Q: What does harmonic transition-state theory on rev-vdW-DF2 give for the reaction Ru(PhEt)(chd)* → Ru(chd)* + PhEt* on Ru(10-15) precovered with 5.9 CO per nm² (1.69 nm² cell, PhEt: ethylbenzene, chd: 1,3-cyclohexadiene) (remark: this method missed its lab check on clean surfaces' barriers; may be too fast, as any rise to the separated fragments isn't counted)?
A: The log10 of the reaction probability per collision from the gas (300 °C, if the layer doesn't block it) is 0.0.

Q: What does harmonic transition-state theory on r2SCAN+rVV10//rev-vdW-DF2 give for decomposition of adsorbed SiH(CH$_3$)$_3$ to adsorbed SiH(CH$_3$)$_2$ and adsorbed CH$_3$ on Mo(110) with 5.3 preadsorbed Br atoms per nm² (surface cell area 1.12 nm²) (remark: the same calculation in rev-vdW-DF2 missed its lab check on clean surfaces' barriers; the layer rearranges into a higher form than its reference, and a lower one may exist; any barrier to entering the layer is left out; only an estimate, as no saddle converged; may be too fast, as any rise to the separated fragments isn't counted)?
A: The log10 of the reaction probability per collision from the gas (300 °C, if the layer doesn't block it) is -6.0.